With r2SCAN meta-GGA, we obtain for CePtSi (I41md, No. 109) (remark: the magnetic order is undecided) a magnetic moment per atom of 0.00 μB per atom. Calculations on BaO3Sb (C2/m, No. 12) with r2SCAN meta-GGA yield a magnetic moment per atom of 0.00 μB per atom. With r2SCAN meta-GGA, we obtain for CoMnSi2Sm (I-4m2, No. 119) (remark: 4f moments left out) a magnetic moment per atom of 0.00 μB per atom. With r2SCAN meta-GGA, we obtain for Gd2H3S3Sc (P-6m2, No. 187) a magnetic moment per atom of 0.00 μB per atom. Calculations on MnGaO2(OH)·H2O (Pc, No. 7) with r2SCAN+U+rVV10 yield a magnetic moment per atom of 0.00 μB per atom. Calculations on ZnP2O6 (I4122) with GGA-PBE yield a magnetic moment per atom of 0.00 μB per atom. With r2SCAN+rVV10, we obtain for CNp2 (R-3m, No. 166) a magnetic moment per atom of 0.00 μB per atom. Calculations on AgCd2InSe4 (Pmn21, No. 31) with r2SCAN+rVV10 yield a magnetic moment per atom of 0.00 μB per atom. With r2SCAN+rVV10, we obtain for BaCl6Pd (C2/c, No. 15) a magnetic moment per atom of 0.00 μB per atom. Calculations on BeNb2O4 (Pmc21) with GGA-PBE yield a magnetic moment per atom of 0.00 μB per atom. With r2SCAN meta-GGA, we obtain for CCo3Mn (Pm-3m, No. 221) a magnetic moment per atom of 1.54 μB per atom. Calculations on FeMoO12S3 (R-3, No. 148) with r2SCAN meta-GGA yield a magnetic moment per atom of 0.12 μB per atom. Calculations on Co2Sb2ScTa (R3m, No. 160) with GGA-PBE yield a magnetic moment per atom of 0.00 μB per atom. Calculations on CeF6Mg (R-3, No. 148) with r2SCAN meta-GGA yield a magnetic moment per atom of 0.00 μB per atom. With r2SCAN+rVV10, we obtain for LiBaFeSe3 (C2/m) a magnetic moment per atom of 0.00 μB per atom. Calculations on Cs2TcI6 (P-3m1) with r2SCAN+rVV10 yield a magnetic moment per atom of 0.00 μB per atom. Calculations on Be2CaP2 (P-3m1, No. 164) with GGA-PBE yield a magnetic moment per atom of 0.00 μB per atom. With r2SCAN+rVV10, we obtain for CsO3Pa (Pm-3m, No. 221) a magnetic moment per atom of 0.00 μB per atom. When NiFe0.5Cr1.5O4 (alloy) is measured, the saturation moment per atom is 0.071 μB (per formula unit, saturation at 0 K, magnetization). Calculations on Cr3FeNi2O8 (R3m, No. 160) with r2SCAN+U yield a magnetic moment per atom of 0.29 μB per atom. With r2SCAN meta-GGA, we obtain for CeCoLi (Pnma, No. 62) a magnetic moment per atom of 0.00 μB per atom. With r2SCAN+rVV10, we obtain for Bi2Ge2Te5 (P3m1, No. 156) a magnetic moment per atom of 0.00 μB per atom. With r2SCAN0, we obtain for F6HfTl2 (P-3m1, No. 164) a magnetic moment per atom of 0.00 μB per atom. Calculations on C4Cl5O8Sb3 (P1, No. 1) with r2SCAN+D4 yield a magnetic moment per atom of 0.00 μB per atom. Calculations on GeLi2MgO4 (Pmn21, No. 31) with GGA-PBE yield a magnetic moment per atom of 0.00 μB per atom.